{"formula": "Cr5Rh6Ir", "sg": "Immm, No. 71", "case": "Ir-193 Mossbauer data", "xc": "r²SCAN", "δ(Ir) relative to metallic Ir [mm/s]": 1.14}
{"formula": "Ti2IrIn", "sg": "P4/mmm, No. 123", "case": "Ir-193 Mossbauer data", "xc": "r²SCAN", "δ(Ir) relative to metallic Ir [mm/s]": 1.40}
{"formula": "Fe5Ir4", "sg": "I4/mmm, No. 139", "case": "Ir-193 Mossbauer data", "xc": "r²SCAN", "δ(Ir) relative to metallic Ir [mm/s]": 0.69}
{"formula": "Y8IrAg2", "sg": "C2/m, No. 12", "case": "Ir-193 Mossbauer data", "xc": "r²SCAN", "δ(Ir) relative to metallic Ir [mm/s]": 2.16}
{"formula": "Co2Ni5Ir2", "sg": "P-1, No. 2", "case": "Ir-193 Mossbauer data", "xc": "r²SCAN", "δ(Ir) relative to metallic Ir [mm/s]": 0.89}
{"formula": "VRhIrGa", "sg": "I-4m2, No. 119", "case": "Ir-193 Mossbauer data", "xc": "r²SCAN", "δ(Ir) relative to metallic Ir [mm/s]": 0.30}
{"formula": "Y3Rh2IrSn3", "sg": "P-62m, No. 189", "case": "Ir-193 Mossbauer data", "xc": "r²SCAN", "δ(Ir) relative to metallic Ir [mm/s]": 0.26}
{"formula": "Ti6IrBi2", "sg": "P-62m", "case": "193Ir Mössbauer spectrum", "xc": "r²SCAN", "δ(Ir) relative to metallic Ir [mm/s]": 2.88}
{"formula": "RhIr2", "sg": "P-3m1", "case": "193Ir Mössbauer spectrum", "xc": "r²SCAN", "δ(Ir) relative to metallic Ir [mm/s]": 0.25}
{"formula": "IrZnGe", "sg": "P4/nmm, No. 129", "case": "Ir-193 Mossbauer data", "xc": "r²SCAN", "δ(Ir) relative to metallic Ir [mm/s]": -0.75}
{"formula": "Mn2Co2RhIrAl2", "sg": "P-4m2, No. 115", "case": "Ir-193 Mossbauer data", "xc": "r²SCAN", "δ(Ir) relative to metallic Ir [mm/s]": 0.53}
{"formula": "IrPtGa2", "sg": "P4/mmm, No. 123", "case": "Ir-193 Mossbauer data", "xc": "r²SCAN", "δ(Ir) relative to metallic Ir [mm/s]": -1.14}
{"formula": "SrIr3Ge2", "sg": "P6/mmm", "case": "193Ir Mössbauer spectrum", "xc": "r²SCAN", "δ(Ir) relative to metallic Ir [mm/s]": -0.63}
{"formula": "TmIr3B2", "sg": "P6/mmm, No. 191", "case": "Ir-193 Mossbauer data", "xc": "r²SCAN", "δ(Ir) relative to metallic Ir [mm/s]": 0.02}
{"formula": "La2Ir2Ga", "sg": "Immm, No. 71", "case": "Ir-193 Mossbauer data", "xc": "r²SCAN", "δ(Ir) relative to metallic Ir [mm/s]": 1.27}
{"formula": "Ba3Ir2O7", "sg": "I4/mmm, No. 139", "case": "Ir-193 Mossbauer data", "xc": "r²SCAN", "δ(Ir) relative to metallic Ir [mm/s]": -1.53}
{"formula": "Sr3Ir2H12", "sg": "P-3m1, No. 164", "case": "Ir-193 Mossbauer data", "xc": "r²SCAN", "δ(Ir) relative to metallic Ir [mm/s]": 0.49}
{"formula": "NiIr4", "sg": "I4/m, No. 87", "case": "Ir-193 Mossbauer data", "xc": "r²SCAN", "δ(Ir) relative to metallic Ir [mm/s]": 0.30}
{"formula": "Y3Ir2PdIn3", "sg": "P-62m, No. 189", "case": "Ir-193 Mossbauer data", "xc": "r²SCAN", "δ(Ir) relative to metallic Ir [mm/s]": 1.23}
{"formula": "ScIrGa4Al", "sg": "P4/mmm, No. 123", "case": "Ir-193 Mossbauer data", "xc": "r²SCAN", "δ(Ir) relative to metallic Ir [mm/s]": -0.10}
{"formula": "TiRhIrIn", "sg": "I-4m2, No. 119", "case": "Ir-193 Mossbauer data", "xc": "r²SCAN", "δ(Ir) relative to metallic Ir [mm/s]": 0.06}
{"formula": "MgRh4Ir", "sg": "C2/m, No. 12", "case": "Ir-193 Mossbauer data", "xc": "r²SCAN", "δ(Ir) relative to metallic Ir [mm/s]": 0.65}
{"formula": "LaIrSi", "sg": "P4/nmm, No. 129", "case": "Ir-193 Mossbauer data", "xc": "r²SCAN", "δ(Ir) relative to metallic Ir [mm/s]": 0.02}
{"formula": "Sc2Mg2IrIn6", "sg": "P4/mmm", "case": "193Ir Mössbauer spectrum", "xc": "r²SCAN", "δ(Ir) relative to metallic Ir [mm/s]": -0.76}